DFT results

PBEsol run on cubic Al (Fm3̄m), O adatom on the (111) surface, unreconstructed (332) vicinal face with 13.1 Å terraces, close-packed B ledges (triangular microfacets) decorated with one oxygen atom per 8.5 Å, each attached to 2 Al at the ledge's edge and 1 at its foot (remark: not checked against measurements) finished: ΔE vs. lowest-energy terrace site = 0.08 eV